Calculated properties

* rhombohedral indium gallium zinc oxide (R3m, no. 160), Re on the In site, ordered structure, charge state +1, 3 unpaired electrons, free-carrier scattering neglected, defect concentration 1 × 10²⁰ cm⁻³: PBEsol (partly with r2SCAN force constants) + T-matrix and Boltzmann transport (remark: the same calculation in r2SCAN missed its lab check on dopants that give free carriers; leaves out scattering by the defect's spin or reorientation; the real, disordered material conducts heat much less well) average defect scattering rate of 0.5 THz phonons from mass contrast alone 0.0070 ns⁻¹, average defect scattering rate of 1 THz phonons from mass contrast alone 0.12 ns⁻¹, average defect scattering rate of 1.5 THz phonons from mass contrast alone 0.85 ns⁻¹, average defect scattering rate of 2 THz phonons from mass contrast alone 12 ns⁻¹, average defect scattering rate of 3 THz phonons from mass contrast alone 16 ns⁻¹, average defect scattering rate of 4 THz phonons from mass contrast alone 22 ns⁻¹
* zinc-blende Ge0.5Si0.5 (F-43m, no. 216), Co on the Ge site, ordered structure, neutral charge state with 1 unpaired electron, defect concentration 1×10²⁰ cm⁻³: PBEsol (partly with r2SCAN force constants) + T-matrix and Boltzmann transport (remark: the same calculation in r2SCAN missed its lab check; leaves out scattering by the defect's spin or reorientation; rough, as its electronic state depends on the k-points; the real, disordered material conducts heat much less well) average defect scattering rate of 0.5 THz phonons from mass contrast alone 0.00043 ns⁻¹, average defect scattering rate of 1 THz phonons from mass contrast alone 0.0074 ns⁻¹, average defect scattering rate of 1.5 THz phonons from mass contrast alone 0.044 ns⁻¹, average defect scattering rate of 2 THz phonons from mass contrast alone 0.23 ns⁻¹, average defect scattering rate of 3 THz phonons from mass contrast alone 3.4 ns⁻¹, average defect scattering rate of 4 THz phonons from mass contrast alone 4.9 ns⁻¹
* corundum (aluminum oxide), C on the O site, charge state 0, 2 unpaired spins, defect concentration 1e20 cm⁻³: r2SCAN + T-matrix and Boltzmann transport (remark: this method missed its lab check; leaves out scattering by the defect's spin or reorientation) average defect scattering rate of 2 THz phonons from mass contrast alone 0.0015 ns⁻¹, average defect scattering rate of 3 THz phonons from mass contrast alone 0.0073 ns⁻¹, average defect scattering rate of 4 THz phonons from mass contrast alone 0.023 ns⁻¹, average defect scattering rate of 6 THz phonons from mass contrast alone 0.11 ns⁻¹, average defect scattering rate of 8 THz phonons from mass contrast alone 0.27 ns⁻¹, average defect scattering rate of 12 THz phonons from mass contrast alone 5.4 ns⁻¹
* bixbyite indium(III) oxide, B on the In site, In site symmetry C2, defect charge +2, B off-site, excl. free-carrier scattering, N_def = 1e20 cm^-3: r2SCAN + T-matrix and Boltzmann transport (remark: this method missed its lab check on dopants that give free carriers) average defect scattering rate of 0.5 THz phonons from mass contrast alone 0.012 ns⁻¹, average defect scattering rate of 1 THz phonons from mass contrast alone 0.18 ns⁻¹, average defect scattering rate of 1.5 THz phonons from mass contrast alone 0.85 ns⁻¹, average defect scattering rate of 2 THz phonons from mass contrast alone 2.5 ns⁻¹, average defect scattering rate of 3 THz phonons from mass contrast alone 11 ns⁻¹, average defect scattering rate of 4 THz phonons from mass contrast alone 35 ns⁻¹